Calculated properties

Calculations on a surface Mo atom (bonded to 10 Mo, and to Cl of the adsorbate; 0.1 Å above the adsorbate-free surface's top heavy atom; one of 3 alike) beside intact adsorbed SiHCl3 on adsorbate-free Mo(110) (at a coverage of 0.89/nm²) with RPBE ΔSCF on r2SCAN+rVV10 geometries (remark: its lab check passed, but had no case like this; at best metastable, as a reacted form is lower) yield a Mo 3d5/2 core-level binding energy relative to E_F (calibrated against one experimental peak) of 227.71 eV and a XPS chemical shift of Mo 3d5/2 from the substrate component of -0.18 eV.